First-principles data

## V$_8$Co intermetallic in I4/mmm, (110) slab, 6.2 Å thin film
GAM results
remark: doubtful: it includes the strain energy of another functional's geometry
surface energy σ: 3.34 J/m2